{"formula": "tetragonal Cs₄HSeBr", "sg": "I4mm, no. 107", "xc": "r2SCAN+rVV10", "ΔHf [eV/atom]": -1.20}